DFT results

Within r2SCAN meta-GGA, Si3Ge:B (P-4m2, [B] = 2.5×10²⁰ cm⁻³, 2.08% of Ge sites) (ordered-alloy model without spin-orbit coupling, periodic arrangement of neutral dopant atoms, undoped bulk r2SCAN cell dimensions) (remark: the same calculation in HSE06 missed its lab check) is found to have a theoretical carrier-induced bandgap shift at matched hole density (undoped host, uniform neutralising background) of 0.005 eV, a m*_opt (undoped host + jellium, same hole concentration) of 0.317 m_0 and a bare plasma energy of the undoped host with the same number of holes in jellium of 1.04 eV.
Within TASK on r2SCAN geometries, 3C-SiC (F-43m) with Al on 3.12% of the Si sites (1.5×10²¹ cm⁻³) (periodic array of neutral dopants, at the undoped r2SCAN lattice, no spin-orbit coupling) (remark: the same calculation in HSE06 missed its lab check) is found to have a theoretical carrier-induced bandgap shift at matched hole density (undoped host, uniform neutralising background) of 0.041 eV, a m*_opt (undoped host + jellium, same hole concentration) of 0.678 m_0 and a bare plasma energy of the undoped host with the same number of holes in jellium of 1.75 eV.